DFT results

Calculations on the (10-10) trigonal GaAl5 surface (P-3m1, trigonal) (film 9.9 angstroms in thickness) with PET-OMat-S (machine-learned potential) yield a surface energy of 0.80 J/m2. With GGA-PBEsol, we obtain for the (100) tetragonal Sn5As4P surface (I4/mmm, tetragonal) (film 8.0 angstroms in thickness) a surface energy of 0.58 J/m2. Calculations on the (110) surface of Sr3YZn4 (P4/mmm) (7.9 Å film) with GGA-PBEsol yield a surface energy of 0.75 J/m2. With BLYP, we obtain for the (11-20) hexagonal NbAu2 surface (P6/mmm, hexagonal) (film 11.6 angstroms in thickness) (remark: doubtful: it includes the strain energy of another functional's geometry) a surface energy of 1.06 J/m2.